1. MnGe$_{4}$Se$_{5}$, (100)-cut slab, ≈9-Å-thick layer: PBEsol net spin moment 0.50 Bohr magnetons per atom